{"formula": "BiFeO3", "sg": "P4mm", "xc": "r²SCAN+U", "magnetization M [μ_B/atom]": 0.0, "lab value": "BiFeO3 (perovskite): saturation moment per atom 0.01 μB (in a saturating field, 5 K, weak ferromagnetism of canted antiferromagnet, epitaxial film, SQUID magnetometry)"}
{"formula": "hexagonal IrSCl", "sg": "#186", "xc": "r²SCAN+rVV10", "magnetization M [μ_B/atom]": 0.0}
{"formula": "orthorhombic Ca2CdSnS4", "sg": "#47", "xc": "vdW-DF-cx", "magnetization M [μ_B/atom]": 0.0}
{"formula": "BaZr2F10", "sg": "C2/c", "xc": "PBE0", "magnetization M [μ_B/atom]": 0.0}
{"formula": "tetragonal Cr3O2F4", "sg": "#136", "xc": "PBE", "magnetization M [μ_B/atom]": 0.4}
{"formula": "Se4SCl2", "sg": "C2", "xc": "r²SCAN+rVV10", "magnetization M [μ_B/atom]": 0.0}
{"formula": "CaMgZnN2", "sg": "P3m1", "xc": "r²SCAN", "magnetization M [μ_B/atom]": 0.0}
{"formula": "V2TcSi", "sg": "F-43m", "xc": "r²SCAN", "magnetization M [μ_B/atom]": 0.6}
{"formula": "B3 calcium monotelluride", "xc": "r²SCAN+rVV10", "magnetization M [μ_B/atom]": 0.0}
{"formula": "rhombohedral RbScSe2", "sg": "#166", "xc": "r²SCANh", "magnetization M [μ_B/atom]": 0.0}
{"formula": "tetragonal ordered Sr0.5Ca0.5O2", "sg": "#88", "xc": "HSE06", "magnetization M [μ_B/atom]": 0.0}
{"formula": "tetragonal Mn2Co4GaSi", "sg": "#123", "xc": "r²SCAN", "magnetization M [μ_B/atom]": 1.1}
{"formula": "triclinic Mn2FeMoO6", "sg": "#1", "xc": "r²SCAN+U", "magnetization M [μ_B/atom]": 0.0}
{"formula": "rhombohedral La2IrI2", "sg": "#166", "xc": "r²SCAN+rVV10", "magnetization M [μ_B/atom]": 0.0}
{"formula": "orthorhombic NaPtAs", "sg": "#63", "xc": "r²SCAN", "magnetization M [μ_B/atom]": 0.0}
{"formula": "cubic Co7Ir", "sg": "#225", "xc": "PBE", "magnetization M [μ_B/atom]": 1.5}
{"formula": "Be11C4N2", "sg": "R-3m", "xc": "r²SCAN", "magnetization M [μ_B/atom]": 0.0}
{"formula": "monoclinic La2YNi3Sn3", "sg": "#12", "xc": "r²SCAN", "magnetization M [μ_B/atom]": 0.0}
{"formula": "cubic CoRh3", "sg": "#221", "xc": "r²SCAN", "magnetization M [μ_B/atom]": 0.9}
{"formula": "rhombohedral CoRh2GeO6", "sg": "#146", "xc": "r²SCAN+U", "remark": "the magnetic order is undecided", "magnetization M [μ_B/atom]": 0.3}
{"formula": "monoclinic SrLaInO4", "sg": "#12", "xc": "r²SCAN", "magnetization M [μ_B/atom]": 0.0}
{"formula": "FeO", "sg": "Cccm", "xc": "r²SCAN+U", "magnetization M [μ_B/atom]": 0.0}
{"formula": "tetragonal Rh4BeAl3", "sg": "#139", "xc": "r²SCAN", "magnetization M [μ_B/atom]": 0.0}
{"formula": "tetragonal GdSc2GaAl", "sg": "#102", "xc": "r²SCAN", "magnetization M [μ_B/atom]": 2.0}
{"formula": "LiNiPdSi", "sg": "F-43m", "xc": "r²SCAN", "magnetization M [μ_B/atom]": 0.0}
{"formula": "orthorhombic CsYZnF6", "sg": "#74", "xc": "PBE", "magnetization M [μ_B/atom]": 0.0}
{"formula": "tetragonal Lu2Pd4TlBi", "sg": "#123", "xc": "r²SCAN", "magnetization M [μ_B/atom]": 0.0}
{"formula": "LiMg2F5", "sg": "Cc", "xc": "r²SCAN", "magnetization M [μ_B/atom]": 0.0}
{"formula": "cubic RbMo2F7", "sg": "#225", "xc": "r²SCAN+U", "magnetization M [μ_B/atom]": 0.0}
{"formula": "Na2Tl10O5Cl2", "sg": "P2/m", "xc": "r²SCAN+rVV10", "magnetization M [μ_B/atom]": 0.0}
{"formula": "rhombohedral AISe (AgInSe2)", "sg": "#166", "xc": "PBE", "magnetization M [μ_B/atom]": 0.0}
{"formula": "Cr3(BO3)2", "sg": "P2/m", "xc": "r²SCAN+U", "magnetization M [μ_B/atom]": 0.0}